Calculations on tetragonal (P42/nmc) Hf0.5Zr0.5O2 with Ba on 3.12% of the cation sites and compensating vacancies on 1.56% of the O sites (clamped to the polar phase's (001) plane at -3% biaxial strain, in its own lowest orientation, one quasi-random Zr16Hf15BaO63 cell) with HSE06 on r2SCAN+rVV10 geometries (remark: not checked against measurements; the tetragonal cell is distorted, and is tetragonal only on average) yield a highest filled level relative to the polar Pca21 film's (aligned at the anions) of -0.06 eV and a lowest empty level relative to the polar Pca21 film's (aligned at the anions) of 0.08 eV. Calculations on Al-substituted Pbca ZrO2 (antipolar orthorhombic), Al/(all cations) = 12.5%, compensating O vacancy site fraction = 3.12% (0% biaxial strain relative to the polar phase's (111) plane, lowest-energy orientation for this phase, one Zr28Al4O62 SQS cell) with HSE06 on r2SCAN+rVV10 geometries (remark: not checked against measurements; the polar phase is strongly distorted) yield a highest filled level relative to the polar Pca21 film's (aligned at the anions) of 0.08 eV and a lowest empty level relative to the polar Pca21 film's (aligned at the anions) of -0.20 eV. With HSE06 on r2SCAN+rVV10 geometries, we obtain for Zn-substituted Pbca Hf0.5Zr0.5O2 (antipolar orthorhombic), Zn/(all cations) = 3.12%, compensating O vacancy site fraction = 1.56% (0% biaxial strain relative to the polar phase's (111) plane, lowest-energy orientation for this phase, one Zr16Hf15ZnO63 SQS cell) (remark: not checked against measurements) a highest filled level relative to the polar Pca21 film's (aligned at the anions) of -0.10 eV and a lowest empty level relative to the polar Pca21 film's (aligned at the anions) of 0.05 eV.